TaN (P-6m2), interstitial I atom, ground-state configuration, I substitutes on the N sublattice and kicks the N atom out, 4 N + 6 Ta nearest neighbours, N atoms displaced from ideal positions
functional: r²SCAN
lowest of the three local vibrational mode energies of I (host atoms fixed): 33 meV
ħω_2 of I in the frozen host (ω_1 ≤ ω_2 ≤ ω_3): 35 meV
highest of the three localised-mode energies of iodine (frozen host): 38 meV